Calculated properties

crystal & symmetry & system & method & remark & result \\
\hline
fluorite-type platinum dialuminide & Fm-3m & (311)-oriented surface, 7.1 Å thin film & DFT (PBEsol) & - & electronic density of states near the Fermi level (within about 0.2 eV) 0.535 states/eV per atom \\
Y2HfRh2 & P4/mbm & (100) surface, 10.4 Å film & vdW-DF-cx & - & electronic density of states near the Fermi level (within about 0.2 eV) 0.994 states/eV per atom \\
tetragonal Fe$_{7}$Si & I4/mmm & (100)-oriented surface, 9.8 Å thin film & HISS & doubtful: the cells may be in different spin or electronic states, so their differences needn't come from the stated change & electronic density of states near the Fermi level (within about 0.2 eV) 0.215 states/eV per atom; electron spin polarization in an energy window around E$_{F}$ 2.18 %; maximum local spin moment 3.190 μB \\
tetragonal RhCo$_{3}$ & P4/mmm & (110)-oriented surface, 3.6 Å thin film & DFT-LDA & - & electronic density of states near the Fermi level (within about 0.2 eV) 1.685 states/eV per atom; electron spin polarization in an energy window around E$_{F}$ -42.60 %; maximum local spin moment 1.760 μB \\
orthorhombic YSc$_{2}$PtGa$_{3}$Ge$_{2}$ & Amm2 & (010)-oriented surface, 5.9 Å thin film & r2SCAN+SOC & - & electronic density of states near the Fermi level (within about 0.2 eV) 0.321 states/eV per atom \\
RuFeIr4 & Pmmm & (110) surface, 8.7 Å film & TASK & - & electronic density of states near the Fermi level (within about 0.2 eV) 0.998 states/eV per atom; electron spin polarization in an energy window around E$_{F}$ -9.33 %; maximum local spin moment 3.394 μB \\
monoclinic Ta$_{3}$NbV & C2/m & (100)-oriented surface, 19.8 Å thin film & HSE12s & - & electronic density of states near the Fermi level (within about 0.2 eV) 1.146 states/eV per atom \\
Heusler TiPd$_{2}$Sn & - & (110)-oriented surface, 6.8 Å thin film & TM & - & electronic density of states near the Fermi level (within about 0.2 eV) 0.990 states/eV per atom \\
cubic MgRuRhSi & F-43m & - & DFT (PBEsol) & - & electronic density of states near the Fermi level (within about 0.2 eV) 0.306 states/eV per atom; mean Fermi speed 7.490 10⁵ m/s; Hill-averaged shear modulus G$_{H}$ 103.8 GPa; E$_{Hill}$ 266.8 GPa; stiffness matrix element C11 372.2 GPa; stiffness matrix element C12 125.2 GPa \\
orthorhombic HfIrGe & Pnma & (100)-oriented surface, 9.7 Å thin film & DFT (r2SCAN) & - & electronic density of states near the Fermi level (within about 0.2 eV) 0.340 states/eV per atom \\
cubic MgRh$_{2}$Si & Fm-3m & (110)-oriented surface, 6.3 Å thin film & DFT-LDA & - & electronic density of states near the Fermi level (within about 0.2 eV) 0.502 states/eV per atom \\
orthorhombic SrCa$_{5}$Zn$_{6}$ & Cmmm & (100)-oriented surface, 7.8 Å thin film & DFT (PBEsol) & - & electronic density of states near the Fermi level (within about 0.2 eV) 0.910 states/eV per atom \\
cubic TiMo$_{2}$Al & F-43m & (110)-oriented surface, 8.8 Å thin film & vdW-DF-cx & - & electronic density of states near the Fermi level (within about 0.2 eV) 0.747 states/eV per atom \\
Hf$_{4}$Se & - & (100) surface slab, ≈8 Å thick, Hf → Zr substitution at the outermost Hf sites & DFT (r2SCAN) & - & electronic density of states near the Fermi level (within about 0.2 eV) 1.141 states/eV per atom \\
tetragonal V$_{5}$Al$_{3}$ & I-4m2 & (100)-oriented surface, 3.7 Å thin film & DFT (r2SCAN) & - & electronic density of states near the Fermi level (within about 0.2 eV) 0.846 states/eV per atom \\
LaAuAs & - & (11-20) surface slab, roughly 9 angstroms thick, using the ordered phase's crystallographic axes, outermost gold atoms replaced by copper & DFT (r2SCAN) & - & electronic density of states near the Fermi level (within about 0.2 eV) 0.761 states/eV per atom \\
triclinic SrCa$_{3}$Rh & P-1 & (001)-oriented surface, 7.0 Å thin film & SCAN+rVV10 & - & electronic density of states near the Fermi level (within about 0.2 eV) 0.720 states/eV per atom \\
orthorhombic MgSc$_{3}$Zn & Cmcm & (110)-oriented surface, 9.1 Å thin film & EV93 & - & electronic density of states near the Fermi level (within about 0.2 eV) 1.220 states/eV per atom \\
tetragonal NiCu$_{4}$Al$_{5}$ & P4/mmm & - & hybrid DFT (HSE06) & - & electronic density of states near the Fermi level (within about 0.2 eV) 0.159 states/eV per atom \\
rhombohedral Sc$_{4}$Pd$_{2}$AuIn & R-3m & - & hybrid DFT (HSE06) & - & electronic density of states near the Fermi level (within about 0.2 eV) 0.529 states/eV per atom \\
ZrTiSi & - & (001) film, about 7 Å thick (on the ordered crystal's own axes), with Hf for the outermost Zr & DFT-LDA & - & electronic density of states near the Fermi level (within about 0.2 eV) 1.027 states/eV per atom \\
tetragonal Ni$_{8}$Sb & I4/mmm & (101)-oriented surface, 12.9 Å thin film & HSE12s & - & electronic density of states near the Fermi level (within about 0.2 eV) 0.219 states/eV per atom; electron spin polarization in an energy window around E$_{F}$ -5.20 %; maximum local spin moment 0.979 μB \\
cubic TiPd$_{2}$In & Fm-3m & - & DFT (r2SCAN) & - & electronic density of states near the Fermi level (within about 0.2 eV) 0.803 states/eV per atom; mean Fermi speed 3.200 10⁵ m/s \\
Pd$_{2}$AgSb & - & (110) surface slab, roughly 9 angstroms thick, using the ordered phase's crystallographic axes, outermost silver atoms replaced by lithium & hybrid DFT (HSE06) & doubtful & electronic density of states near the Fermi level (within about 0.2 eV) 0.304 states/eV per atom \\